First-principles data

Within HSE06, trigonal Mg₃Cd₃Se₂Te₄ (space group P3m1) is found to have a formation energy per atom of -0.91 eV per atom.
monoclinic Zn₂Sn₂Bi₃As (space group C2) was studied in optB88-vdW (remark: doubtful: it includes the strain energy of another functional's geometry), where its formation energy per atom equals 0.03 eV per atom.